Calculated properties

At the DFT (PBEsol) level, Zr2ZnN (Cmcm) shows a net magnetization of 0.00 μB per atom.
According to r2SCAN meta-GGA, the (101) surface of thallium silver telluride TlAgTe (Pnma) has a γ_surf of 0.27 J/m².
According to r2SCAN meta-GGA, K5La4Si4O16F (I-4) has an atomic volume of 14.4 A^3/atom.
According to HSE06 hybrid DFT, TcAs4 (P-1) has a computed band gap of 0.71 eV.
At the r2SCAN meta-GGA level, thortveitite-type scandium pyrogermanate (remark: without LO-TO splitting) shows a top zone-centre optical mode of 1031 cm^-1.
According to the study of doping limits (r²SCAN, against HSE06's band edges), half-Heusler TiPtGe (F-43m) has a depth of the n-type pinning level below the bottom of the conduction band of 0.02 eV, a p-type doping limit above the VBM of -0.31 eV and a lower of the n-type and p-type doping limits of -0.31 eV.
At the DD-RSH-CAM with spin-orbit coupling level, the lithium zinc oxide Li6ZnO4 (P4_2/nmc) shows a computed band gap of 7.78 eV.
At the r2SCAN meta-GGA level, a H_i center in hafnium nickel arsenide HfNi4As2 (P4_2/mnm) shows a H binding energy (one added atom) of -0.12 eV and a lattice volume expansion due to a single hydrogen interstitial of 3.9 Å3.
According to the RPA on formation and cohesion (on r²SCAN's orbitals), the ytterbium iridium antimonide YbIrSb (Pnma) has an ACFDT-RPA formation energy of -0.82 eV per atom and an atomisation energy per atom within the random phase approximation (RPA) of 4.68 eV per atom.
According to r2SCAN meta-GGA, a Zn_i center in gallium molybdenum oxide Ga2MoO6 (P4_2/mnm) has a voltage for inserting one zinc atom of 0.33 V, a lattice volume expansion due to a single zinc interstitial of 18.8 Å3 and a net cell magnetic moment change ΔM for one added Zn atom of 2 μB.
According to r²SCAN+U, the titanium tin oxide TiSn2O6 (P4_2/mnm) has an E_form of -2.38 eV per atom.
According to r²SCAN+rVV10, the cesium silver tantalum sulfide Cs2AgTaS4 (Fddd) has a density of 4.46 g/cm^3, an energy relative to the most stable decomposition products of -13 meV per atom and a cohesion energy of 4.43 eV per atom.
According to RPBE, the (001) surface of Cr-Ir compound CrIr5 (C2/m) (slab: large) has a H adsorption energy (RPBE) of -0.515 eV.
According to r2SCAN meta-GGA, the hafnium iridium nitride Hf23IrN12 (Pmm2) (NSP calculation) has an atomic volume of 15.2 A^3/atom.
According to HSE06 hybrid DFT, SrO2 (I4/mmm) has a computed E_g (direct) of 4.70 eV.
According to DFT (PBEsol), Zr4CN (Imma) has an E_form of -1.02 eV per atom.
According to r2SCAN meta-GGA, the strontium indium phosphide Sr3In2P4 (Pnnm) has a density of 4.20 g/cm^3, an energy relative to the most stable decomposition products of -14 meV per atom and a cohesion energy of 3.66 eV per atom. As measured, it has a density of 4.28 g/cm³ (orthorhombic, X-ray density).
At the DFT (PBEsol) level, Al8Sb7N (F-43m) shows an atomic volume of 25.9 A^3/atom.
At the HSEsol level, the cesium manganese palladium iodide Cs7MnPd4I24 (Cm) shows an E_form of -0.85 eV per atom.
According to r2SCAN meta-GGA, ordered Mg0.25Zn0.75S (P-43m) has a density of 3.56 g/cm^3, an energy relative to the most stable decomposition products of 19 meV per atom and a cohesion energy of 3.38 eV per atom.
According to r2SCAN meta-GGA, Co2MnIn (Fm-3m) has a rigidity modulus of 73 GPa and a Young modulus of 183 GPa.
At the r2SCAN meta-GGA level, a H_i center in NiAs-type palladium monotelluride shows a H binding energy (one added atom) of -0.93 eV, a lattice volume expansion due to a single hydrogen interstitial of 8.4 Å3 and a net cell magnetic moment change ΔM for one added H atom of 0.00 μB.
At the r²SCAN+rVV10 level, SiO2 (silica) (Cm) shows an E_form of -3.01 eV per atom. Experiment gives SiO2 (α) a formation enthalpy of -910.7 kJ/mol (single crystal, 298.15 K, calorimetry).
According to HSE06+D3, the zinc beryllium oxide Zn3BeO4 (I-42m) has a net magnetization of 0.00 μB per atom.